With GGA-PBEsol, we obtain for Ti3Te (space group #221) (remark: doubtful) a mean magnitude of the group velocity on the Fermi surface of 2.604 10⁵ m/s.